DFT results

CuSnSrSe3 (space group P2_1/m, monoclinic) by DFT (LDA) (remark: doubtful: it includes the strain energy of another functional's geometry) => energy of formation -0.87 eV per atom
HfTiCN (space group R3m, rhombohedral) by DFT (r2SCAN) => energy of formation -1.57 eV per atom
ZnPbMg2Te4 (space group Pm, monoclinic) by DFT (r2SCAN) => energy of formation -0.69 eV per atom
Mn6NO (space group R-3) by DFT (r2SCAN) (remark: not the ground state; doubtful) => energy of formation 0.13 eV per atom